Calculated properties

With r2SCAN, we obtain for Rh2CuGe [Fm-3m] a formation energy of -0.39 eV/atom.

With r2SCAN+rVV10, we obtain for cooperite (PtS) a formation energy of -0.52 eV/atom. Experimentally, it has a formation enthalpy of -81.6 kJ/mol (cooperite).

Calculations on KLaPt4 [R-3m] with r2SCAN+rVV10 yield a formation energy of -0.78 eV/atom.

With r2SCAN, we obtain for AsSiTa [P4/nmm] a formation energy of -0.55 eV/atom.

Calculations on BiInO6Sr2 [R-3] with r2SCAN yield a formation energy of -2.14 eV/atom.

Calculations on Ca2TiS4 [Cmm2] with r2SCAN yield a formation energy of -2.00 eV/atom.

With optB86b-vdW, we obtain for InSbO4 [P21/c] a formation energy of -1.62 eV/atom.

With r2SCAN, we obtain for AsGaO4 [Cmmm] a formation energy of -1.61 eV/atom. When AsGaO4 (P3121) is measured, the formation enthalpy is -240.6 kcal/mol (298 K).